{"compound": "LaZnNTe", "space_group": "Pna21, orthorhombic", "method": "an optimally tuned hybrid with spin-orbit coupling", "theoretical electronic band gap [eV]": 2.3}
{"compound": "NaAl(CO3)(OH)2", "space_group": "Imma, orthorhombic", "method": "HSE06", "theoretical electronic band gap [eV]": 7.0}
{"compound": "BOF", "space_group": "Pca21, orthorhombic", "method": "r2SCAN+D4", "mass density [g/cm³]": 2.75, "formation energy with respect to competing phases [meV atom⁻¹]": -15}
{"compound": "KYCd2Te4", "space_group": "P-3m1, trigonal", "method": "r2SCAN+rVV10", "theoretical electronic band gap [eV]": 1.6}